r²SCAN run on Ti4RuCo4Ni (P4/mmm), +1.5% biaxial strain in the (001) plane finished: computed band gap = 0.00 eV
HSE06 run on SnBiS (C2/m), under 6 GPa finished: density of states within about 0.2 eV of the Fermi level = 0.164 states/eV per atom
LDA run on InAl2As3 (Imm2), +1% uniaxial strain along [001] finished: mean electron mass = 0.07 electron masses
r2SCAN+D3(BJ) run on Sr₂TeI₂ (P3̄m1) finished: mean electron mass = 0.50 electron masses
PBEsol run on LaLuH₂O₂S₂ (Pm) finished: volume = 16.0 Å³ per atom
revTPSS run on Sr₂PdAg (Fm3̄m) (remark: doubtful: it includes the strain energy of another functional's geometry) finished: energy relative to the P21/m structure = 62.50 meV/atom
MACE-MPA-0 (machine-learned potential) run on MgAlInGeO6 (R3) finished: volume = 10.5 Å³ per atom
PET-OMat-S (machine-learned potential) run on Ba₆Re₂N₆O (R3̄), under biaxial strain of +1.6% in the (0001) plane finished: energy relative to the unstrained cell = 4.065 meV/atom, mean in-plane stress, positive in tension = 1.671 GPa